{"formula": "SrCuSe2", "sg": "Cmcm", "xc": "DFT-HSE06", "mean density of states in a window of roughly ±0.2 eV centred on E_F [states/eV per atom]": 0.108}
{"formula": "monoclinic ordered SnSe0.25S0.75", "sg": "Pm, No. 6", "case": "-3.6% biaxial strain in the (010) plane, other dimensions held", "xc": "DFT-PBEsol", "energy difference ΔE with respect to the unstrained lattice [meV atom⁻¹]": 20.12, "average in-plane stress (tensile positive) [GPa]": -4.179}
{"formula": "triclinic Ag2Al2STe3", "sg": "P1, No. 1", "case": "P1 order with 50% unlike pairs", "xc": "DFT-r2SCAN", "volume [A^3/atom]": 28.0}
{"formula": "Al4NP2As", "sg": "P3m1", "xc": "MACE-MPA-0 (machine-learned potential)", "K_0 [GPa]": 94}